Calculated properties

formula & space group & theory & remark & result \\
\hline
CsTlRuBr6 & P42/mmc & r2SCAN meta-GGA & - & density 5.262 g/cm³; mean distance to the nearest neighbour 2.763 Å; lattice constant a 7.460 Å; lattice constant c 10.41 Å \\
Be2Zn3S3Te2 & R3m & HSE06 hybrid DFT & - & density 4.457 g/cm³; mean distance to the nearest neighbour 2.308 Å; lattice constant a 3.890 Å; lattice constant c 48.23 Å; mean distance from the Be site to its first shell of neighbours 2.284 Å \\
Hf3NbAl12 & Im-3m & r2SCAN meta-GGA & - & density 6.011 g/cm³; mean distance to the nearest neighbour 2.847 Å; lattice constant a 8.072 Å; mean distance from the Hf site to its 12 nearest neighbours 2.857 Å \\
InB4N2Sb3 & R3m & r2SCAN+rVV10 & - & density 6.013 g/cm³; mean distance to the nearest neighbour 1.980 Å; lattice constant a 3.222 Å; lattice constant c 50.82 Å; mean distance from the Sb site to its first shell of neighbours 2.157 Å \\
Mn4OsGe & Cmmm & DFT (PBEsol) & doubtful & density 11.20 g/cm³; mean distance to the nearest neighbour 2.484 Å; lattice constant a 3.652 Å; lattice constant b 10.80 Å; lattice constant c 3.631 Å; mean distance from the Os site to its 12 nearest neighbours 2.603 Å \\
InGa4N3Bi2 & R3m & r2SCAN meta-GGA & - & density 7.635 g/cm³; mean distance to the nearest neighbour 2.295 Å; lattice constant a 3.320 Å; lattice constant c 58.35 Å; mean distance from the N site to its 4 nearest neighbours 2.040 Å \\
Na3SbTe4 & Cmmm & r2SCAN meta-GGA & - & density 4.734 g/cm³; mean distance to the nearest neighbour 3.103 Å; lattice constant a 10.27 Å; lattice constant b 12.71 Å; lattice constant c 3.767 Å; mean distance from the Na site to its 6 nearest neighbours 3.236 Å \\
PbPtO4 & I4_1md & HSE06 hybrid DFT & - & density 10.56 g/cm³; mean distance to the nearest neighbour 2.011 Å; lattice constant a 6.681 Å; lattice constant c 6.571 Å; mean distance from the Pb site to its 6 nearest neighbours 2.133 Å \\